Compound  Case  Functional  Remark  Result
cassiterite (tin dioxide)  In_Sn-In_Sn, charge +1, spin 3/2, about C1 symmetry, nucleus: In with 6 O at 2.07 to 2.30 Å, part of the defect, 2.29 Å from the atom with the most spin  hybrid DFT (HSE06)  a lower, rearranged state exists; a state with opposed spins is lower; the ground state is unsure; the isotropic part lacks core polarization  isotropic hyperfine coupling constant a_iso for ¹¹⁵In -33.7 MHz; ¹¹⁵In dipolar hyperfine coupling T (A∥ = A_iso + 2T) -0.71 MHz
interstitial carbon near the interfaces of SiO₂ on the polar basal faces of 4H-SiC  2.1 Å into the amorphous SiO2 from interface 1, the Si face, (0001), of 4H-SiC against SiO2, bonded to 1 O at charge +2, bonded to 1 H + 1 O + 1 Si at charge -1  DFT (r2SCAN)  one site in one model; a metastable level in HSE06; its rebonding leaves an atom further out short of a bond; the defect moves or rebonds away from this site; its depth differs with its charge; the same calculation in HSE06 missed its lab check  position of the +2/+1 charge transition level relative to the valence-band maximum of 4H-SiC 1.08 eV